Task: estimate the hybrid DFT (HSE06) result for a neutral N interstitial in Ag2Cu in P4/mmm (24-atom cell).
Answer: density of states within about 0.4 eV of the Fermi energy 0.247 states/eV per atom

Task: estimate the rVV10 result for niobium on the tantalum site in PtSnTaS6 in P1 (1/4 substitution) (remark: doubtful: it relaxed to a cell whose proportions differ from the given one's by over 8%).
Answer: density of states within about 0.4 eV of the Fermi energy 0.288 states/eV per atom